Calculated properties

Task: estimate the RPBE on r2SCAN geometries result for a rhodium-for-zirconium substitution (RhZr) in zirconium(III) nitride [Fm-3m, No. 225] (Δμi ≤ 0 and vacancy E_f ≥ 0 as the only bounds on the rich limits, no limits from other compounds) (remark: not checked against measurements).
Answer: solution energy (Zr-rich, Rh from bulk Rh) 3.67 eV and solution energy (N-rich, Rh from bulk Rh) 1.70 eV

Task: estimate the r²SCAN result for chromium interstitial in hydrogenated silicon nitride glass (SiN:H), 20 at.% hydrogen (in charge state +3, EF = (E_VBM + E_CBM)/2, averaged over the most favourable site per cell) (remark: not checked against measurements; the glass is a bond-switching model; the glass settled further in some cells; the guest binds to a flaw of the glass in some cells).
Answer: solution energy (against bulk Cr) 4.37 eV and solution energy (against a free Cr atom) 0.89 eV

Q: What does DD-PBE0 on r2SCAN geometries give for an additional rhodium atom in the amorphous TiO2 matrix (in charge state +1, EF = (E_VBM + E_CBM)/2, averaged over the most favourable site per cell) (remark: not checked against measurements; a learned potential made the glass)?
A: The solution energy (against a free Rh atom) is -4.37 eV.

Task: estimate the PBEsol on rescaled r2SCAN geometries result for one N atom captured by the C monovacancy in molybdenum hemicarbide [Pbcn, No. 60] (N coordinated by 6 Mo, vacancy formation energy included, N from NH3 releasing H2, removed C referenced to elemental C) (remark: not checked against measurements).
Answer: solution energy (without zero-point energy) 0.58 eV and solution energy (with zero-point energy from r2SCAN) 0.17 eV

Task: estimate the optB86b-vdW on r2SCAN geometries result for a germanium-for-nickel substitution (GeNi) in trinickel silicide [Pm-3m, No. 221] (Δμi ≤ 0 and vacancy E_f ≥ 0 as the only bounds on the rich limits, no limits from other compounds) (remark: not checked against measurements).
Answer: solution energy (Ni-rich, Ge from bulk Ge) 0.63 eV and solution energy (Si-rich, Ge from bulk Ge) 0.03 eV

Task: estimate the optB86b-vdW on r2SCAN geometries result for Sc on Ru's site in Ru2Al3 [I4/mmm] (remark: not checked against measurements).
Answer: solution energy (against bulk Sc and bulk Ru) 1.19 eV

Q: What does r²SCAN give for an additional nickel atom in the amorphous SnO2 matrix (in charge state +2, EF = (E_VBM + E_CBM)/2, averaged over the most favourable site per cell) (remark: not checked against measurements; a learned potential made the glass; charge or spin leaves the guest in some cells)?
A: The solution energy (against bulk Ni) is -3.06 eV and the solution energy (against a free Ni atom) is -7.65 eV.

Q: What does r2SCAN on r2SCAN+rVV10 geometries give for one NO molecule in amorphous As2Se3 (at one cell's lowest site, centred 3.03 Å from the nearest atom of the undisturbed glass, closest contact N to As 2.83 Å) (remark: not checked against measurements; a learned potential made the glass; the search can miss sites where the gas takes an electron or reacts)?
A: The solution energy (from the free gas, negative if bound) is -0.08 eV.

Q: What does r2SCAN+rVV10 on r2SCAN geometries give for an extra Ni atom in amorphous SiOₓ with x = 1.5 (in charge state -1, EF = (E_VBM + E_CBM)/2, averaged over the most favourable site per cell) (remark: not checked against measurements; the glass is a bond-switching model)?
A: The solution energy (against bulk Ni) is 2.40 eV and the solution energy (against a free Ni atom) is -2.45 eV.

Task: estimate the RPBE on rescaled r2SCAN geometries result for one I atom captured by the Al monovacancy in ruthenium monoaluminide [Pm-3m, No. 221] (I with 8 Ru and 6 Al neighbors, including Al vacancy formation, chemical potentials from gaseous I2 for I and the pure element for Al) (remark: not checked against measurements).
Answer: solution energy (without zero-point energy) 3.67 eV and solution energy (with zero-point energy from r2SCAN) 3.70 eV

Task: estimate the PBEsol on r2SCAN geometries result for Ti_i in a-SiCN:H ([H] = 21 at.%) (in charge state +2, EF = (E_VBM + E_CBM)/2, averaged over the most favourable site per cell) (remark: not checked against measurements; the glass is a bond-switching model; the guest binds to a flaw of the glass in some cells).
Answer: solution energy (against bulk Ti) -0.73 eV and solution energy (against a free Ti atom) -6.56 eV

Task: estimate the r²SCAN result for a substitutional Bi atom in iridium [#225] (remark: not checked against measurements).
Answer: solution energy (against bulk Bi) 2.93 eV

Task: estimate the optB86b-vdW on r2SCAN geometries result for a gold interstitial (Au_i) in iridium(IV) oxide [P42/mnm, No. 136] (remark: not checked against measurements).
Answer: solution energy (against bulk Au) 6.97 eV

Q: What does optB86b-vdW on r2SCAN geometries give for a lithium-for-titanium substitution (LiTi) in RuTi [Pm-3m, No. 221] (Δμi ≤ 0 and vacancy E_f ≥ 0 as the only bounds on the rich limits, no limits from other compounds) (remark: not checked against measurements; may not be converged with the cell's size)?
A: The solution energy (Ru-rich, Li from bulk Li) is -0.15 eV and the solution energy (Ti-rich, Li from bulk Li) is 1.38 eV.

Q: What does DD-PBE0 on r2SCAN geometries give for an additional lanthanum atom in the amorphous Y2Si2O7 matrix (in charge state +3, EF = (E_VBM + E_CBM)/2, averaged over the most favourable site per cell) (remark: not checked against measurements; a learned potential made the glass)?
A: The solution energy (against a free La atom) is -9.15 eV.

Q: What does PBEsol on rescaled r2SCAN geometries give for interstitial C in HfB2 [P6/mmm] (most stable site, C next to 2 B, C taken from diamond) (remark: not checked against measurements)?
A: The solution energy (without zero-point energy) is 5.30 eV.

Task: estimate the PBEsol on rescaled r2SCAN geometries result for one Cl atom captured by the Si monovacancy in titanium disilicide [Cmcm, No. 63] (energetically preferred Si site, Cl adjacent to 4 Ti and 8 Si, includes forming the vacancy, Cl2 gas as the chlorine source, removed atom going to pure silicon) (remark: not checked against measurements).
Answer: solution energy (without zero-point energy) 2.26 eV and solution energy (with zero-point energy from r2SCAN) 2.28 eV

Task: estimate the RPBE on r2SCAN geometries result for a palladium-for-rhodium substitution (PdRh) in rhodium aluminide [Pm-3m, No. 221] (remark: not checked against measurements).
Answer: solution energy (against bulk Pd and bulk Rh) 0.74 eV

Task: estimate the r²SCAN result for one Br atom captured by the N monovacancy in dititanium nitride [P42/mnm, No. 136] (Br coordinated by 6 Ti, vacancy formation energy included, Br from HBr releasing H2, removed N referenced to elemental N) (remark: not checked against measurements).
Answer: solution energy (without zero-point energy) 7.07 eV and solution energy (with zero-point energy) 7.09 eV

Task: estimate the RPBE on r2SCAN geometries result for a substitutional sodium dopant (NaAu) in gold [Fm-3m, No. 225] (remark: not checked against measurements).
Answer: solution energy (against bulk Na) -0.72 eV

Q: What does RPBE on r2SCAN geometries give for a tantalum-for-aluminum substitution (Ta_Al) in vanadium aluminium carbide [P63/mmc, No. 194] (remark: not checked against measurements)?
A: The solution energy (against bulk Ta and bulk Al) is 0.95 eV.

Task: estimate the RPBE on r2SCAN geometries result for Mn on Ti's site in Ti3SiC2 [P63/mmc] (the lowest of the inequivalent sites) (remark: not checked against measurements).
Answer: solution energy (against bulk Mn and bulk Ti) 1.72 eV

Task: estimate the r²SCAN result for Co on Si's site in ZrSi2 [Cmcm] (the lowest of the inequivalent sites) (remark: not checked against measurements).
Answer: solution energy (against bulk Co and bulk Si) 0.66 eV

Q: What does r²SCAN give for an additional iridium atom in the amorphous Ga2O3 matrix (in charge state +3, EF = (E_VBM + E_CBM)/2, averaged over the most favourable site per cell) (remark: not checked against measurements; a learned potential made the glass; the glass settled further in some cells)?
A: The solution energy (against bulk Ir) is 1.12 eV and the solution energy (against a free Ir atom) is -5.99 eV.

Q: What does optB86b-vdW on r2SCAN geometries give for K on Sc's site in Al3Sc [Pm-3m] (rich limits set by the pure elements or spontaneous vacancies, ignoring other compounds) (remark: not checked against measurements)?
A: The solution energy (Al-rich, K from bulk K) is 1.79 eV and the solution energy (Sc-rich, K from bulk K) is 3.71 eV.

Q: What does RPBE on rescaled r2SCAN geometries give for one Cl atom captured by the Zr monovacancy in zirconium boride [P6/mmm, No. 191] (Cl neighbouring 4 B and 2 Zr, vacancy creation included, Cl from HCl precursor giving off H2, Zr removed to its elemental phase) (remark: not checked against measurements)?
A: The solution energy (without zero-point energy) is 9.94 eV and the solution energy (with zero-point energy from r2SCAN) is 9.95 eV.

Q: What does r2SCAN+rVV10 give for one H2O molecule in BSG oxide with a 4:15 B-to-Si atomic ratio (simulation cell Si30B8O72) (min.-energy site, 1 cell, d(center–nearest atom) = 2.06 Å in pristine glass, min. contact d(O···B) = 1.70 Å) (remark: not checked against measurements; the glass is a bond-switching model)?
A: The solution energy (from the free gas, negative if bound) is -0.59 eV and the zero-point correction to the solution energy is 0.15 eV.

Task: estimate the r²SCAN result for a cadmium interstitial (Cd_i) in molybdenum monophosphide [P-6m2, No. 187] (remark: not checked against measurements; it pushes an atom of P off its site).
Answer: solution energy (against bulk Cd) 8.10 eV

Task: estimate the DD-PBE0 on r2SCAN geometries result for Si-rich a-SiN:H (13% H) containing one added Ti atom (in charge state +4, EF = (E_VBM + E_CBM)/2, averaged over the most favourable site per cell) (remark: not checked against measurements; the glass is a bond-switching model; charge or spin leaves the guest in some cells; an electronic state is unsure; the guest binds to a flaw of the glass in some cells).
Answer: solution energy (against a free Ti atom) 1.59 eV

Q: What does r2SCAN+rVV10 on r2SCAN geometries give for an extra W atom in phosphosilicate glass with one P to eight Si (in charge state +2, EF = (E_VBM + E_CBM)/2, averaged over the most favourable site per cell) (remark: not checked against measurements; the glass is a bond-switching model)?
A: The solution energy (against bulk W) is 5.55 eV and the solution energy (against a free W atom) is -2.80 eV.

Task: estimate the r2SCAN+rVV10 on rescaled r2SCAN geometries result for interstitial H in NiSi2 [Fm-3m] (most stable site, H taken from H2 gas) (remark: not checked against measurements).
Answer: solution energy (without zero-point energy) 1.66 eV and solution energy (with zero-point energy from r2SCAN) 1.66 eV

Task: estimate the RPBE on r2SCAN geometries result for a chromium-for-molybdenum substitution (CrMo) in moly disilicide [I4/mmm, No. 139] (Δμi ≤ 0 and vacancy E_f ≥ 0 as the only bounds on the rich limits, no limits from other compounds) (remark: not checked against measurements; may not be converged with the cell's size).
Answer: solution energy (Mo-rich, Cr from bulk Cr) 0.63 eV and solution energy (Si-rich, Cr from bulk Cr) -0.75 eV